clean Ru(0001) surface, reaction Ru(tmm)(CO)3 → Ru(tmm)(CO)2* + CO* (Ru(tmm)(CO)3 = tricarbonyl(trimethylenemethane)ruthenium) at a full inhibitor layer of imidazole (bound by imidazole → C3H3N2* + ½ H2; 4.4 per nm²), less one molecule per cell,, lateral cell area: 1.57 nm² | r2SCAN+rVV10 (remark: the inhibitors move aside, over an unknown barrier) | q$_{B}$(reacting C, TS) from Bader charge analysis: 0.64 e
clean W(110) surface, reaction HfCpCl3 → C5H4Cl3Hf* + H* (by C-H scission; HfCpCl3 = trichloro(cyclopentadienyl)hafnium) at a full inhibitor layer of butanethiol (bound by BuSH → C4H9S* + ½ H2; 6.1 per nm²), less one molecule per cell,, lateral cell area: 1.48 nm² | r2SCAN+rVV10 (remark: the inhibitors move aside, over an unknown barrier; the reference layer relaxed to a lower form) | q$_{B}$(reacting C, TS) from Bader charge analysis: -0.54 e | q$_{B}$(reacting H, TS) from Bader charge analysis: -0.06 e